Ba2OsP2 (I4/mmm), P = 4 GPa by r2SCAN+SOC → magnetic moment per atom 0.1 μB/atom
CoSnCl6 (R-3) by r2SCAN → magnetic moment per atom 0.4 μB/atom
Pd2Co3Pt2Ni (I-4m2) by BEEF-vdW → magnetic moment per atom 1.0 μB/atom
HfMnRhFe (P-42m) by PBEsol → magnetic moment per atom 1.1 μB/atom
FeRu4In5 (P4/mmm) by MS-PBEl → magnetic moment per atom 0.3 μB/atom
cobalt(II) oxide (F-43m), up-up-down-down magnetic structure by PBEsol (remark: doubtful) → magnetic moment per atom 0.0 μB/atom
Co3GeTe4 (I-42m), spin-polarized, FM by PBEsol → magnetic moment per atom 0.1 μB/atom
CsUAuTe3 (Cmcm), biaxial ε∥ = +1.2%, (010) plane by HSEsol → magnetic moment per atom 0.3 μB/atom
Pt7Ni5 (Pmm2), +2% biaxial strain parallel to (010), zero out-of-plane strain by r2SCAN → magnetic moment per atom 0.6 μB/atom
CrMoFe2As4 (Pm) by HSE06 → magnetic moment per atom 1.0 μB/atom
sodium hexafluoroiridate(IV) (P-31m), biaxial ε∥ = +1%, (0001) plane by PBEsol → magnetic moment per atom 0.1 μB/atom
Mg2CoAs2O8 (P-1) by HSE06 → magnetic moment per atom 0.2 μB/atom